Computed values

Formula & Symmetry & Case & Functional & Result \\
\hline
Cd2Mg3Te6Zn & P3m1 & - & DFT (PBEsol) & theoretical minimum direct energy gap 1.020 eV \\
SbIn3S4Te2 & Cm & +0.8% uniaxial strain along [001] & HSE06 hybrid DFT & theoretical minimum direct energy gap 2.322 eV \\
Cs2AgSbF6 & Fm-3m & - & PBE0 & theoretical minimum direct energy gap 5.183 eV; median optical excitation energy 12.21 eV \\
Zn4S3Te & R3m & at 4 GPa & WC & theoretical minimum direct energy gap 0.391 eV \\
CaCdPH & P63mc & on the lattice of CaMgPH & DFT (PBEsol) & theoretical minimum direct energy gap 1.525 eV \\
Ca4O10Ti3 & I4/mmm & 20 GPa & DFT (PBEsol) & theoretical minimum direct energy gap 2.237 eV \\
SSb2Te2 & Cm & 3 GPa & PBE0@PBE & theoretical minimum direct energy gap 1.100 eV \\
Sr2CN2H2 & P-3m1 & - & B1WC & theoretical minimum direct energy gap 4.714 eV \\
Br4OW & I4 & -2.25% biaxial strain in (001), no Poisson relaxation & B3PW91 & theoretical minimum direct energy gap 2.039 eV \\
MgSSe4Zn4 & I-4m2 & using the CdZn4SSe4 cell parameters & evGW0@r2SCAN & theoretical minimum direct energy gap 2.913 eV \\
BaCuPSe4 & I-4 & using the BaCuPS4 cell parameters & HSE06 hybrid DFT & theoretical minimum direct energy gap 2.361 eV \\
AgInOS & P2_1/c & - & evGW0@r2SCAN & theoretical minimum direct energy gap 1.321 eV; median optical excitation energy 5.873 eV \\
ordered PbS0.25Te0.75 & R-3m & (0001)-plane biaxial strain: -3% & r2SCAN meta-GGA & theoretical minimum direct energy gap 0.648 eV \\
C12H8O4S4 & C222_1 & +2.4% biaxial strain in (001), no Poisson relaxation & HSE06+D3(BJ) & theoretical minimum direct energy gap 2.620 eV \\
BaGe2O6Zn & R-3 & - & DFT (PBEsol) & theoretical minimum direct energy gap 3.072 eV \\
BrCl3GaNa & Cm & -1.2% axial strain in the [010] direction & r2SCAN meta-GGA & theoretical minimum direct energy gap 4.566 eV \\